DFT results

* (114) Fe7 Ga1 surface (I4/mmm): r2SCAN meta-GGA work function φ 4.76 eV
* (0001) Bi2 Se6 Sr3 surface (R-3m): r2SCAN+rVV10 ionization energy 6.54 eV
* B1 Cu1 Ir2 (P6_3/mmc): r2SCAN meta-GGA formation energy with respect to competing phases 24 meV atom⁻¹, DOS at E_F 0.38 per eV per atom
* beta-indium(II) selenide (P6_3/mmc): rev-vdW-DF2 E_form -0.48 eV/atom [measured: InSe (phase not stated): formation enthalpy = -28 kcal/mol (298 K)]
* NaSi6N4 (P1), neutral N vacancy: r2SCAN meta-GGA change in net magnetic moment per vacancy 0.00 Bohr magnetons
* Na3(CO3)F (R-3c): HSE06 hybrid DFT computed energy gap 6.54 eV
* Mg32InBi26 (P-31m): r2SCAN+rVV10 shear modulus of elasticity 17 GPa, Young's modulus of elasticity 45 GPa
* Al4 Fe3 Pd1 (P4/mmm): r2SCAN meta-GGA largest local moment 2.22 Bohr magnetons, saturation magnetization 0.00 T, modulus of the electron spin polarization P(E_F) 0.00 %, FM stabilisation energy against the most favourable competing order -74 meV per magnetic atom
* Bi2 Mg4 O9 (P-3c1): r2SCAN meta-GGA weighted surface energy of the Wulff shape 1.32 J m-2, percentage of total facet area from the dominant form in the equilibrium morphology 50 %, flatness of the equilibrium crystal habit 1.03, crystal elongation from the Wulff construction 1, sphericity of the equilibrium crystal shape 0.96, formation energy at a particle size of 5 nm -1.917 eV/atom
* Ge1 Pt1 Sn1 (F-43m): r2SCAN meta-GGA net spin moment 0.00 μB per atom
* HfPd2Ag2 (Cmcm), (151) surface: DFT (PBEsol) work function φ 4.59 eV
* (10-2) F3 H3 Hg2 O2 surface (P2_1): r2SCAN+rVV10 IE (semilocal DFT) 7.63 eV, semilocal EA 5.22 eV
* (111) Co2 Ga4 Ge1 Zn1 surface (P2): RPBE (remark: relaxed again to a volume 8% larger than its try's) E_ads(H) from RPBE -0.19 eV
* ZnSnP2 (Pmc21): HSE06 hybrid DFT computed lowest direct bandgap 1.39 eV [measured: ZnSnP2 (chalcopyrite, I-42d): band gap = 1.66 eV (at Γ)]
* (101) Mg7 Mo1 Sb16 Sn8 surface (P-4): r2SCAN+rVV10 γ_surf 0.53 J m-2
* Al16 Li15 O32 (R-3m): r2SCAN meta-GGA net spin moment 0.00 μB per atom
* (010) Al1 As2 Cu1 Rb2 surface (Ibam): HSE06, as a correction to r2SCAN+rVV10 HSE06 ionisation potential (IP) 1.24 eV, hybrid-functional (HSE06) electron affinity at the most stable facet -0.09 eV
* Ag7 Ga7 Re1 S12 Te4 Zn1 (P1): r2SCAN meta-GGA volume per atom 23.2 Å^3/atom
* (0001) Au7 Hg1 surface (R-3m): r2SCAN meta-GGA γ_surf 0.45 J m-2
* La2 Pb1 S4 (Fd-3m): r2SCAN meta-GGA computed energy gap 2.43 eV
* FeAlCrO4 (Imma), (001) surface: r2SCAN meta-GGA (remark: may be polar) γ_surf 1.37 J m-2
* (101) Ag1 Ba4 F4 Li1 Na2 Te4 surface (P222): r2SCAN+rVV10 γ_surf 0.59 J m-2
* Bi4 Sb2 Te3 (P-3m1): r2SCAN+D4 B_0 34 GPa
* (10-12) Ge4 W1 Zr1 surface (P6_422): r2SCAN meta-GGA work function φ 4.57 eV